Calculated properties

WC-type RuB, +0.8% uniaxial strain parallel to [11-20] by optB88-vdW → electronic DOS in a window of about ±0.2 eV centered on the Fermi energy 0.298 states/eV per atom, mean Fermi velocity ⟨vF⟩ 6.296 10⁵ m/s, strain energy per atom 0.844 meV atom⁻¹, σ_uniaxial (tensile > 0) 3.247 GPa
Ta2N in P-31m, +0.75% biaxial strain in the (0001) plane by v2-sregTM → electronic DOS in a window of about ±0.2 eV centered on the Fermi energy 0.343 states/eV per atom
Ag2Al in Pmmn, no. 59, (001) in-plane biaxial strain of -1.5%, no out-of-plane cell relaxation by GGA-PBEsol → electronic DOS in a window of about ±0.2 eV centered on the Fermi energy 0.312 states/eV per atom, strain energy per atom 5.706 meV atom⁻¹, mean biaxial stress (tension positive) -3.917 GPa
BaGaO3 in Pm-3m, no. 221 by LDA → electronic DOS in a window of about ±0.2 eV centered on the Fermi energy 1.100 states/eV per atom, arithmetic mean of the Voigt and Reuss shear moduli 50.05 GPa, VRH Young's modulus 135.4 GPa, elastic stiffness constant C11 239.4 GPa, elastic stiffness constant C12 110.0 GPa, elastic stiffness constant C44 42.10 GPa
CrRu5Si4 in P4/mmm, no. 123 by r2SCAN+SOC (remark: not the ground state) → electronic DOS in a window of about ±0.2 eV centered on the Fermi energy 0.272 states/eV per atom, max. atomic spin moment ms 2.761 μB, maximum on-site orbital magnetic moment (absolute value) 0.006 μB
CaNbB4 in P6/mmm, no. 191 by TM → electronic DOS in a window of about ±0.2 eV centered on the Fermi energy 0.323 states/eV per atom
TaW5Mo4 in P4/mmm, no. 123, (001) biaxial strain, ε = +3% by r2SCAN-L (remark: doubtful) → electronic DOS in a window of about ±0.2 eV centered on the Fermi energy 0.520 states/eV per atom
CoNi4Cu3 in P3m1, no. 156, at the lattice parameters of CoAg4Cu3 by GGA-PBEsol → electronic DOS in a window of about ±0.2 eV centered on the Fermi energy 1.260 states/eV per atom, spin polarization near EF -60.74 %, max. atomic spin moment ms 1.827 μB
Ba2InBi5 in I4mm, no. 107 by GGA-PBEsol → electronic DOS in a window of about ±0.2 eV centered on the Fermi energy 0.592 states/eV per atom
Ni3In in P6_3/mmc, no. 194, pressurized to 16 GPa by HSE12s → electronic DOS in a window of about ±0.2 eV centered on the Fermi energy 0.254 states/eV per atom, spin polarization near EF -28.81 %, max. atomic spin moment ms 0.765 μB
B2 RhAl in Pm-3m, -1.5% biaxial strain in the (001) plane by LAK → electronic DOS in a window of about ±0.2 eV centered on the Fermi energy 0.300 states/eV per atom, mean Fermi velocity ⟨vF⟩ 5.246 10⁵ m/s, strain energy per atom 7.147 meV atom⁻¹, mean biaxial stress (tension positive) -5.194 GPa
V3Zn in Pm-3m, no. 221 by AM05 → electronic DOS in a window of about ±0.2 eV centered on the Fermi energy 1.554 states/eV per atom, mean Fermi velocity ⟨vF⟩ 2.435 10⁵ m/s, spin polarization near EF -2.22 %, max. atomic spin moment ms 0.106 μB
TiPd2 in I4/mmm, no. 139, pressurized to 5 GPa by GGA-PBEsol → electronic DOS in a window of about ±0.2 eV centered on the Fermi energy 0.681 states/eV per atom, mean Fermi velocity ⟨vF⟩ 3.349 10⁵ m/s
Ag2Cu3PdSn2 in Pm, no. 6 by GGA-PBEsol → electronic DOS in a window of about ±0.2 eV centered on the Fermi energy 0.316 states/eV per atom
NbMn3Te4 in P-43m by HSE → electronic DOS in a window of about ±0.2 eV centered on the Fermi energy 0.329 states/eV per atom, spin polarization near EF -100 %, max. atomic spin moment ms 4.254 μB
Ni2CuIn4 in R-3m by r2SCAN+rVV10 → electronic DOS in a window of about ±0.2 eV centered on the Fermi energy 0.506 states/eV per atom